Co1 Ge4 Pd1 (R-3m) by r²SCAN -> Im ε_inter at ħω = 3 eV 18, Im ε_inter at ħω = 5 eV 12
alpha-NaMnO2 (C2/m) by r2SCAN+U -> electron effective mass along [010] 0.78 mₑ, electron effective mass at 17° from the normal to the ab plane 5.2 mₑ, conduction-band effective mass at 17° from the a axis 13 mₑ
Cr1 Mg1 Ni6 (P4/mmm) by r²SCAN -> ΔH_f 0.0 eV atom⁻¹
In2 Po4 Ra1 (I422) by r2SCAN+rVV10 -> mean atoms-in-molecules (AIM) basin volume for Ra 34.3 Å^3, mean atoms-in-molecules (AIM) basin volume for In 24.6 Å^3, mean atoms-in-molecules (AIM) basin volume for Po 49.7 Å^3
As1 Cs1 H2 Zn2 (Cmcm) by r²SCAN -> 5p-projected electron count per Cs site in the occupied bands 6.0, centroid of the occupied Cs 5p PDOS (E_VBM = 0) -8.79 eV, 3d-projected electron count per Zn site in the occupied bands 10, centroid of the occupied Zn 3d PDOS (E_VBM = 0) -6.97 eV, 4s-projected electron count per As site in the occupied bands 1.8, centroid of the occupied As 4s PDOS (E_VBM = 0) -9.57 eV
B2 La1 Pt8 Sr1 (P6/mmm) by r²SCAN -> reflectance (λ = 450 nm) 50 %, reflectance (λ = 550 nm) 53 %, reflectance (λ = 633 nm) 57 %, reflectance (λ = 650 nm) 57 %
Cu1 Ga5 In1 (P4/mmm) by r²SCAN -> 3d-projected electron count per Cu site in the occupied bands 9.7, Cu 3d-band center vs. E_F (occupied states) -3.92 eV, 5s-projected electron count per In site in the occupied bands 1.1, In 5s-band center vs. E_F (occupied states) -4.67 eV, 5p-projected electron count per In site in the occupied bands 1.7, In 5p-band center vs. E_F (occupied states) -4.66 eV
Ru1 Ta14 W1 (Cmmm) by r²SCAN -> elastic constant C11 321 GPa, elastic constant C12 165 GPa, elastic constant C13 162 GPa, elastic constant C22 311 GPa, elastic constant C23 168 GPa, elastic constant C33 322 GPa
Lu5 O12 Os2 (C2/m) by r2SCAN shifted to the HSE06 gap -> index of refraction at 21° to the b-axis for a wavelength of 589 nm 2.27, n(589 nm) at 3° from c 2.37, 589 nm refractive index along an indicatrix axis inclined at 26° to a 2.50
Cl4 F2 K2 Pa1 (C2/m) by r2SCAN+rVV10 -> mean atoms-in-molecules (AIM) basin volume for K 21.4 Å^3, mean atoms-in-molecules (AIM) basin volume for Pa 19.1 Å^3, mean atoms-in-molecules (AIM) basin volume for Cl 32.1 Å^3, mean atoms-in-molecules (AIM) basin volume for F 17.1 Å^3
Mn1 O6 Tb2 Zn1 (P21/c) by r2SCAN+U -> 2p-projected electron count per O site in the occupied bands 5.0, centroid of the occupied O 2p PDOS (E_VBM = 0) -2.24 eV
As2 C4 F16 N2 S6 (P-1) by r2SCAN+rVV10 -> hole mass m_h at 2° off the b-axis 3.2 mₑ